Computed values

r²SCAN gives Al2O3 [R-3c] (corundum-type structure, in compression along [10-10], other stresses relaxed) (remark: past the first instability in r2SCAN) a shortest interatomic distance d(Al–O) at the highest stress for pairs that were neighbours before straining of 1.77 Å and a d_max(Al–O) at peak stress over pairs that are neighbors at zero strain of 2.04 Å.